the V_O + 2H defect close to the orthorhombic Hf₀.₅Zr₀.₅O₂(100)/amorphous SiO₂ interface (located 3.0 Å inside the orthorhombic Hf₀.₅Zr₀.₅O₂ layer from interface 1) was studied in hybrid DFT (HSE06) (remark: one site in one model; the passivant doesn't stay bonded at the defect; its depth differs with its charge; this method missed its lab check), where its Fermi-contact term A_iso for Hf-177, atom of highest spin density, q = +3 equals 95.1 MHz.